First-principles data

Crystal	Symmetry	Theory	Result
Sc2MoO6	P2/c	DFT (r2SCAN)	ρ 4.81 g/cm³; ΔE vs. competing phases 27 meV/atom; cohesive energy per atom 6.50 eV/atom
Mn4GaB4	Immm	DFT (r2SCAN)	total magnetic moment per atom 1.1 μB/atom